## vanadium molybdenum silicide VMo$_{5}$Si$_{2}$ in P$\bar{4}$m2
r²SCAN results
bulk modulus B$_{0}$: 257 GPa

## Ni$_{4}$IrCu intermetallic in C2/m
r²SCAN results
atomic volume: 11.4 Å3/atom